Simulation summary

Q: What does GGA-PBEsol give for InCuSr2O3S (P4/nmm)?
A: The lowest Γ-point phonon frequency excluding acoustic modes (imaginary reported as negative) is -61.32 cm-1.

Q: What does DFT-LDA give for In4Se3S (R3m)?
A: The lowest Γ-point phonon frequency excluding acoustic modes (imaginary reported as negative) is 19.94 cm-1.